Computed values

## FeGaMoO$_6$ in P$\bar{6}$m2
r²SCAN+U results
net magnetization: 0.00 μB/atom